DFT results

r2SCAN-L gives a neutral molybdenum-on-rhodium antisite (MoRh) in Zr2MoRh (space group Fm-3m, No. 225) (pure-element reservoirs, 32-atom supercell) a defect formation energy of 2.10 eV. DFT (r2SCAN) gives a neutral copper interstitial defect (Cu_i) in Ag2HgSiSe2Te2 (space group C2, No. 5) (pure-element reservoirs, 32-atom supercell) (remark: doubtful) a defect formation energy of 1.06 eV. PET-OMat-S (machine-learned potential) predicts that ScGa2N3 (space group Cmc21, No. 36) has an energy of formation of -0.88 eV/atom. MS-B86bl gives a neutral tin vacancy defect (VSn) in BaIr2Sn2 (space group I4/mmm, No. 139) (pure-element reservoirs, 25-atom supercell) (remark: doubtful: it includes the strain energy of another functional's geometry) a defect formation energy of 2.77 eV. HSE06+D3(BJ) gives Nb3PtS8 (space group P-3m1, No. 164) an energy of formation of -0.93 eV/atom. r2SCAN+D3(BJ) gives a (100)-oriented ordered FrBr0.8I0.2 surface (space group Immm, No. 71) (d_slab = 10.5 Å) a surface energy of 0.21 J/m2. DFT (LDA) predicts that a (100)-oriented URu2Si2 surface (space group I4/mmm, No. 139) (d_slab = 8.2 Å) (remark: not the ground state) has a density of states within about 0.2 eV of the Fermi level of 1.856 states/eV per atom, a spin polarisation near the Fermi level of 58.93 % and a largest spin moment on one atom of 1.660 μB. PBE0 predicts that Ag4TeO4S (space group P213) has a calculated widest gap near the Fermi level of 2.607 eV and a calculated gap between filled and empty levels of 2.607 eV. r2SCAN+SOC gives Y4GeBi2Te (space group P2/m) a density of states within about 0.4 eV of the Fermi level of 0.195 states/eV per atom. DFT (r2SCAN) gives CaAg4Zn2 (space group I4/mmm, No. 139) a lattice constant a of 6.974 Å, a lattice constant c of 5.277 Å, a density of 7.794 g/cm³, a mean distance to the nearest neighbour of 2.754 Å and a shortest distance between two atoms of 2.639 Å. DFT (PBEsol) gives a (101)-oriented film of CaCu4Zn2 (thickness t ≈ 8 Å (ordered-cell indices), Ag substitution at the outermost Cu sites) a work function of 4.43 eV. PET-OMAD-S (machine-learned potential) predicts that Ba8AuIn2 (space group C2/m, No. 12) has a volume of 41.8 Å³/atom. In experiments on undoped GaAs (phase not stated), the band gap is 1.4 eV (direct, absorption edge). hybrid DFT (HSE06) predicts that silver replacing gallium (AgGa) in WZ GaAs (1 out of 18) has a calculated widest gap near the Fermi level of 0.945 eV and a calculated gap between filled and empty levels of 0.000 eV. TM gives MgCd3SeSTe2 (space group Cm) a volume of 29.6 Å³/atom. DFT (PBEsol) gives Y5Bi4S (space group I4/m, No. 87) a bulk modulus of 64 GPa. DFT (PBEsol) gives a (110)-oriented film of TiPt (roughly 8 angstroms thick) a calculated band gap of 0.00 eV.